Crystal; System; Method; Remark; Result
the reaction SiH2* → SiH* + H* on Mo(110); -; RPBE//rev-vdW-DF2; not checked against measurements; reaction energy (each species adsorbed separately) -0.37 eV
amorphous SiO₂ with a methylated surface, used as a model of SiOCH, having 2.8 Si-CH₃ and 1.4 OH per square nanometer; "reaction BuSH → SBu* + H* (by S-H scission, opening one of the surface's Si-O bonds; BuSH = butanethiol), A = 1.45 nm² per cell"; optB88-vdW//r²SCAN+rVV10; "not checked against measurements; one patch of a glass that a learned potential made; the slab may have a lower form"; reaction energy (from the separated reactants to the adsorbed products) -0.46 eV
the reaction CH2C(O)CHC(CH)O* + O* → CH2C(O)CHC(C)O* + OH* on Ru(0001); -; optB88-vdW//rev-vdW-DF2; not checked against measurements; reaction energy (each species adsorbed separately) 0.54 eV
the reaction SiHCH3* → SiCH3* + H* on Si-terminated NiSi2(111); -; r²SCAN+rVV10//rev-vdW-DF2; not checked against measurements; reaction energy (each species adsorbed separately) -0.09 eV